Calculated properties

* monoclinic SiC2N6H12F6 (C2/m): r²SCAN+rVV10 rms displacement u_rms of F along [100] at T = 298 K 0.145 Å, F rms displacement from equilibrium along b, ⟨u_b²⟩^(1/2), at 298 K 0.165 Å, root mean square atomic displacement (F, ∥ c, 298 K) 0.194 Å
* tetragonal Hg5Mn2 (P4/mbm): r²SCAN+SOC μ_orb of Mn (spins ∥ c) -0.032 μ_B, Mn orbital moment for magnetization along the a axis -0.037 μ_B